Calculated properties

* TeSe2 (C2), sheet, 2 layers: LDA average electron effective mass 0.56 m_e
* PbAt₂ (#166): r2SCAN+rVV10 average electron effective mass 0.22 m_e